When Sr<sub>2</sub>Ni<sub>15</sub>Cu<sub>2</sub> (R-3m) is calculated with r2SCAN, the average Bader volume per Sr atom is 15.8 Å3, the average Bader volume per Ni atom is 12.7 Å3 and the average Bader volume per Cu atom is 11.6 Å3.
When CsAl(NH<sub>2</sub>)<sub>4</sub> (P4/n) is calculated with r2SCAN+rVV10, the enthalpy of formation is -0.6 eV atom⁻¹.
We ran r2SCAN on SrZrWO6 (P-31c) and found that its W–O nearest-neighbor distance is 1.92 Å, its Zr–O nearest-neighbor distance is 2.09 Å and its Sr–O nearest-neighbor distance is 2.55 Å.
We ran r2SCAN + SOC on C<sub>10</sub>H<sub>13</sub>NO (P2<sub>1</sub>) and found that its spin splitting of the valence band is 0.00 meV and its conduction-band spin splitting is 0.00 meV.
We ran r2SCAN+rVV10 on La2RhSe (R-3m) and found that its average Bader volume per La atom is 22.8 Å3, its average Bader volume per Rh atom is 30.7 Å3 and its average Bader volume per Se atom is 33.3 Å3.
When LiLa2TcO6 (P21/c) is calculated with r2SCAN, the Tc magnetic moment is 1.06 μ_B.
When GeO<sub>2</sub>N (P2/m) is calculated with r2SCAN + SOC, the spin splitting of the valence band is 0.00 meV, the k-linear spin-splitting coefficient of the valence band is 0.00 eV Å, the conduction-band spin splitting is 0.00 meV and the spin-splitting coefficient α for conduction electrons is 0.00 eV Å.
We ran r2SCAN on MoFeB (Cmcm) and found that its shortest B–B bond length is 1.81 Å, its Mo–B nearest-neighbor distance is 2.29 Å and its Fe–B nearest-neighbor distance is 2.34 Å.
When TiCl3 (C2/m) is calculated with r2SCAN+U+rVV10, the antiferromagnetic transition temperature is 3.9 K, the T<sub>ord</sub> (mean field) is 43 K, the θ<sub>CW</sub> is -30 K, the spin wave (SW) bandwidth W<sub>SW</sub> is 13 meV and the maximum spin wave speed c<sub>max</sub> is 4.4 km s⁻¹.
When Zr3PdCu2 (P4/mmm) is calculated with r2SCAN, the mean Bader effective charge Q<sub>B</sub> of Zr is 1.34 e, the mean Bader effective charge Q<sub>B</sub> of Pd is -1.52 e and the mean Bader effective charge Q<sub>B</sub> of Cu is -1.25 e.
We ran r2SCAN+rVV10 shifted to the HSE06 gap on CaPb<sub>2</sub>Br<sub>6</sub> (R-3m) and found that its RI at 589 nm (polarization ⊥ c) is 2.18 and its refractive index n<sub>c</sub> at 589 nm is 2.12.
We ran r2SCAN+U on Mn(PO<sub>4</sub>)F (P2<sub>1</sub>/c) and found that its E_above_hull is 31 meV atom⁻¹ and its mass density is 3.49 g/cm³.